DFT results

Calculations on monoclinic Li2CaMgGa2N4 (Pc) with HSEsol yield a calculated band gap of 3.40 eV.

With G0W0 with the Bethe-Salpeter equation (from r2SCAN), we obtain for tetragonal LiBaAl3N4 (lithium barium aluminum nitride) (I4_1/a) (remark: estimated for the indirect exciton, with the direct one at 3.96 eV) a calculated optical gap by G0W0 and the Bethe-Salpeter equation of 3.80 eV.

With r²SCAN, we obtain for monoclinic Ta2V2Sn2C3 (tantalum vanadium tin carbide) (C2/m) a formation energy of -0.44 eV/atom.

Calculations on trigonal Tl2WO6 (thallium tungsten oxide) (P321) with DD-r2SCANH with spin-orbit coupling yield a calculated band gap of 2.63 eV.

Calculations on tetragonal WNi6Ge (tungsten nickel germanide) (P4/mmm) with r²SCAN yield a volume of 11.4 Å³/atom.

With r²SCAN, we obtain for hexagonal CaAl2As2 (calcium aluminum arsenide) (P6_3/mmc) a density of 3.49 g/cm³ and an energy above competing phases of 25 meV/atom.

With r2SCAN+rVV10, we obtain for CsCl-type CsBr (Pm-3m) a bulk modulus of 18 GPa. In experiments on CsBr (Pm-3m), the bulk modulus is 15.93 GPa (CsCl structure, 298 K, from single-crystal elastic constants).

With r2SCAN+U+rVV10, we obtain for MnAs2O4 (P21/c) a formation energy of -1.56 eV/atom.

Calculations on rhombohedral B8O (R3m) with r²SCAN yield a formation energy of -0.56 eV/atom.

With HSE06, we obtain for CsAl6O2N5 (I-42m) a calculated band gap of 3.25 eV.

Calculations on monoclinic CsScSe2 (cesium scandium selenide) (C2/c) with HSE06 yield a calculated least direct gap of 3.34 eV, a density of 3.80 g/cm³ and an energy above competing phases of 59 meV/atom.

Calculations on trigonal BaCHF2 (P-3) with HSE06 yield a calculated least direct gap of 4.99 eV and a calculated band gap with spin-orbit coupling of 4.98 eV.